Crystal & Symmetry & Theory & Compression modulus [GPa] \\
\hline
Ra$_{2}$ZnWO$_{6}$ & #225 & hybrid DFT (HSE06) & 132 \\
KB$_{3}$S$_{5}$ & #1 & MACE-MPA-0 (machine-learned potential) & 26 \\
Rh$_{2}$NiSb & #139 & SevenNet-l3i5 (machine-learned potential) & 195 \\
Fe$_{5}$Si & #65 & PET-OMat-S (machine-learned potential) & 147 \\
Cd5SeTe4 & I-4m2 & DFT (PBEsol) & 43 \\
RbTaSI$_{3}$Cl & #1 & DFT (PBEsol) & 9 \\
LiZnSeCl & #160 & DFT (PBEsol) & 39 \\
Rb$_{2}$LuSbTe$_{4}$ & #10 & DFT (PBEsol) & 30 \\
CuScO$_{2}$ & #12 & DFT (r2SCAN) & 150 \\
ScHfTi$_{2}$P$_{2}$ & #107 & PET-MAD-S 1.6 (machine-learned potential) & 131 \\
ordered HfS$_{0.5}$Se$_{1.5}$ & #6 & rVV10 & 36 \\
ordered In$_{0.8}$Al$_{0.2}$P & #160 & GFN1-xTB (tight binding) & 68 \\